Calculated properties

compound; symmetry; case; theory; remark; result
orthorhombic ordered Hf0.5Zr0.5WAg; Imma; -; HSE06 hybrid DFT; doubtful: it includes the strain energy of another functional's geometry; energy of mixing from HfWAg and ZrWAg in the P4/nmm structure 0.524 meV/atom
cubic ZrAgZn2; Fm-3m; (110) face, 6.8 Å film; GGA-PBEsol; -; work function 4.33 eV
monoclinic ordered In0.5Ga0.5Sb; Pm; neutral vacant antimony site (Va_Sb) (site 2 of 6), 24-atom cell; HSE06 hybrid DFT; -; computed gap between filled and empty levels 0.000 eV
LiNbO3-type ZnTiO3; R3c; W substituting for Zn, 1 in 8; N12; -; "net spin moment of the cell 1.998 μB; largest spin moment on one atom 0.962 μB"
monoclinic H6AlO4I; C2/c; substitutional gallium on the aluminum site (Ga_Al), 1 in 4; GW (G₀W₀@HSE06); -; "computed widest gap near the Fermi level 7.148 eV; computed gap between filled and empty levels 7.148 eV"
trigonal dititanium nitride; P-3m1; substitutional carbon on the nitrogen site (C_N), 1 in 9; SevenNet-l3i5 (machine-learned potential); -; substitution energy 1.72 eV
trigonal SrCuO6I; P312; -; HISS; -; computed band gap 3.32 eV
AlB2-type scandium diboride; -; substitutional selenium on the boron site (Se_B), 1 in 16; DFT-LDA; doubtful: it includes the strain energy of another functional's geometry; substitution energy 1.54 eV
Fe2Pt2PdNi2; C2/m; -; r2SCAN meta-GGA; -; magnetic moment 1.25 μB/atom
monoclinic ordered PbSnSe0.5Te1.5; C2/m; (100) face, 14.5 Å film; BEEF-vdW; doubtful: it includes the strain energy of another functional's geometry; surface energy 0.32 J/m2
tetragonal HfMo2Ga2; P4/mbm; (100) face, 10.3 Å film; r2SCAN meta-GGA; -; computed band gap 0.00 eV
Cu2C3S3; P-1; Re substituting for S (site 1 of 3), 1 in 12; r2SCAN meta-GGA; -; substitution energy 4.93 eV
Pt6Al5In3Si; R3; -; GGA-PBEsol; -; bulk modulus 155 GPa
tetragonal HfTa3; P4/mmm; -; GGA-PBEsol; -; volume 18.4 Å³/atom
orthorhombic Al2GaP2As; Imm2; (010) face, 3.9 Å film; r2SCAN meta-GGA; -; surface energy 0.74 J/m2
BaFeTeO6; P312; (11-20) surface, 10.2 Å film; GGA-PBEsol; -; largest spin moment on one atom 2.974 μB
RuBiAs; P21/c; -; r2SCAN meta-GGA; -; formation energy -0.14 eV/atom
tetragonal MgLaRhGe2; I-4m2; (100) face, 6.2 Å film; HSE06 hybrid DFT; doubtful: it includes the strain energy of another functional's geometry; surface energy 1.42 J/m2
monoclinic Ge3S2I2; C2/m; atomically thin sheet, 1 layer; GAM; -; electron effective mass 0.20 m_e
Mg5La2Y; I4/mmm; (110) surface, 7.7 Å film; r2SCAN meta-GGA; -; "mean distance to the nearest neighbour 3.170 Å; distance between the film's outermost nuclei 5.221 Å; shortest distance between two atoms 3.017 Å"
Sc6PtCu5; Cmmm; neutral H interstitial, 36-atom cell, from the pure elements; GGA-PBEsol; -; formation energy -0.52 eV
KMg4Bi3; P4/mmm; -; r2SCAN meta-GGA; -; "lattice constant a 4.777 Å; lattice constant c 11.29 Å"
trigonal Fe2CoNi3; P-3m1; (10-10) face, 8.5 Å film; r2SCAN-L; doubtful: it includes the strain energy of another functional's geometry; surface energy 2.25 J/m2
rhombohedral VCoSi; R-3m; (11-20) face, 7.5 Å film; r2SCAN meta-GGA; doubtful; magnetic moment 0.33 μB/atom
rhombohedral SrAu6Si; R-3m; (10-10) face, 3.9 Å film; vdW-DF2; doubtful: it includes the strain energy of another functional's geometry; surface energy 0.52 J/m2
monoclinic ordered Cd0.25Hg0.25Zn0.5Te; Cm; substitutional aluminum on the mercury site (Al_Hg), 1 in 4; HSE06 hybrid DFT; doubtful; substitution energy 0.58 eV
monoclinic CaBi2O4; C2/m; -; SevenNet-l3i5 (machine-learned potential); -; bulk modulus 49 GPa
monoclinic Rb2ZrCl4Br2; C2/m; -; GGA-PBEsol; without LO-TO splitting; highest zone-center phonon 308 cm-1
Al3BN2P2; P3m1; neutral O interstitial, 32-atom cell, from the pure elements; r2SCAN+rVV10; -; formation energy -2.31 eV
Heusler FeCo2Ge; Fm-3m; Al substituting for Ge, 1 in 8; GGA-PBEsol; -; substitution energy -0.84 eV
orthorhombic La3B2N4; Immm; substitutional oxygen on the nitrogen site (O_N), 1 in 16; r2SCAN meta-GGA; -; substitution energy -2.80 eV
tetragonal CdSnS2; P4/mmm; neutral vacant tin site (Va_Sn), 32-atom cell; r2SCAN+D3(BJ); -; density of states within about 0.4 eV of the Fermi level 0.190 states/eV per atom